First-principles data

1. amorphous InZnO_x (In/Zn = 1/2), In atom (bonded to 6 O; 3.40 Å from the defect) at an O vacancy holding two H (charge 0; as two H on metals; the missing O was bonded to 4 In; nearest metals In at 2.3 Å, In at 2.6 Å, In at 2.6 Å, In at 2.8 Å and Zn at 3.0 Å): r²SCAN (remark: such values missed their lab check, which had only other elements; a learned potential made the glass) quadrupole coupling C_Q of ¹¹⁵In 287 MHz, field-gradient asymmetry η 0.05
2. amorphous InGaZnO4 of low density (5.53 g/cm³), In atom (bonded to 5 O; to 6 O without the defect; 2.56 Å from the defect) at an O vacancy (charge +2; the missing O was bonded to 3 In and 1 Ga; nearest metals Ga at 2.1 Å, In at 2.3 Å, In at 2.6 Å, In at 2.6 Å and Ga at 3.3 Å): HSE06 on r2SCAN geometries (remark: such values missed their lab check, which had only other elements; a learned potential made the glass; includes a lasting rearrangement of the glass) quadrupole coupling C_Q of ¹¹⁵In 130 MHz
3. amorphous In-Ga-Zn oxide (In:Ga:Zn = 1:3:2), In atom (bonded to 5 O at 2.08 to 2.18 Å), defect-free, quenched sample 1: HSE06 on r2SCAN geometries (remark: such values missed their lab check, which had only other elements; a learned potential made the glass) quadrupole coupling C_Q of ¹¹⁵In 162 MHz
4. In-Ga-Zn oxide (amorphous, 2:2:1 metal atomic ratio), In atom (bonded to 6 O; 3.36 Å from the defect) at interstitial H (charge -1; as H on metal; nearest metals Zn at 1.8 Å, In at 1.8 Å, Ga at 2.5 Å, Ga at 3.1 Å and In at 3.2 Å): r²SCAN (remark: such values missed their lab check, which had only other elements; a learned potential made the glass; usually not the lowest form at this charge) quadrupole coupling C_Q of ¹¹⁵In 129 MHz, field-gradient asymmetry η 0.88
5. In-Ga-Zn oxide (amorphous, 4:1:1 metal atomic ratio), In atom (bonded to 6 O at 2.09 to 2.44 Å), defect-free, melt-quenched sample 2: r²SCAN (remark: such values missed their lab check, which had only other elements; a learned potential made the glass) quadrupole coupling C_Q of ¹¹⁵In 213 MHz, field-gradient asymmetry η 0.89
6. In-Ga-Zn oxide (amorphous, 3:1:2 metal atomic ratio), In atom (bonded to 5 O at 2.01 to 2.59 Å), defect-free, melt-quenched sample 2: r2SCAN with semicore states (remark: such values missed their lab check, which had only other elements; a learned potential made the glass) quadrupole coupling C_Q of ¹¹⁵In -341 MHz
7. In-Ga-Zn oxide (amorphous, 3:1:1 metal atomic ratio), In atom (bonded to 6 O at 2.17 to 2.30 Å), defect-free, melt-quenched sample 2: r²SCAN (remark: such values missed their lab check, which had only other elements; a learned potential made the glass; the sign means little, as η is near 1) quadrupole coupling C_Q of ¹¹⁵In 105 MHz, field-gradient asymmetry η 0.92
8. amorphous InZnO_x (In/Zn = 1/1), In atom (bonded to 6 O at 2.11 to 2.36 Å), defect-free, melt-quenched sample 3: LAK on r2SCAN geometries (remark: such values missed their lab check, which had only other elements; a learned potential made the glass) quadrupole coupling C_Q of ¹¹⁵In 203 MHz
9. amorphous In-Ga oxide (In:Ga = 1:1), In atom (bonded to 5 O at 2.09 to 2.23 Å), defect-free, quenched sample 3: r2SCAN with semicore states (remark: such values missed their lab check, which had only other elements; a learned potential made the glass) quadrupole coupling C_Q of ¹¹⁵In 232 MHz
10. amorphous In-Zn oxide (In:Zn = 5:1), In atom (bonded to 4 O and 1 H; to 5 O without the defect; 1.99 Å from the defect) at an O vacancy holding one H (charge -1; as H on metal; the missing O was bonded to 3 In; nearest metals In at 1.9 Å, In at 2.0 Å, In at 2.4 Å, In at 2.7 Å and Zn at 4.0 Å): LAK on r2SCAN geometries (remark: such values missed their lab check, which had only other elements; a learned potential made the glass; the structure isn't a minimum in HSE06; it may ionize in a larger cell; metals trap two of the electrons, and in HSE06 such forms are almost never as stable as charge +1) quadrupole coupling C_Q of ¹¹⁵In 188 MHz
11. In-Ga-Zn oxide (amorphous, 4:2:3 metal atomic ratio), In atom (bonded to 5 O; 3.29 Å from the defect) at interstitial H (charge -1; as a hydroxyl; nearest metals Zn at 2.4 Å, In at 2.6 Å, In at 2.6 Å, In at 3.0 Å and In at 3.0 Å): LAK on r2SCAN geometries (remark: such values missed their lab check, which had only other elements; a learned potential made the glass; it may ionize in a larger cell; metals trap two of the electrons, and in HSE06 such forms are almost never as stable as charge +1; includes a lasting rearrangement of the glass) quadrupole coupling C_Q of ¹¹⁵In 96 MHz
12. In-Ga-Zn oxide (amorphous, 10:1:1 metal atomic ratio), In atom (bonded to 6 O; 3.24 Å from the defect) at interstitial H (charge -1; as H on metal; nearest metals In at 1.9 Å, In at 2.0 Å, Ga at 2.8 Å, Ga at 3.0 Å and In at 3.1 Å): HSE06 on r2SCAN geometries (remark: such values missed their lab check, which had only other elements; a learned potential made the glass; usually not the lowest form at this charge; the sign means little, as η is near 1) quadrupole coupling C_Q of ¹¹⁵In 205 MHz